DFT results

formula & space group & method & result \\
\hline
ZrTaAlC & P63mc & r2SCAN & density of states at the Fermi level with spin-orbit coupling 0.32 per eV per atom; E_coh (SOC) 6.76 eV atom⁻¹ \\
Ag6 Pd5 Pt1 & No. 71 & r2SCAN & density of states at the Fermi level with spin-orbit coupling 0.37 per eV per atom \\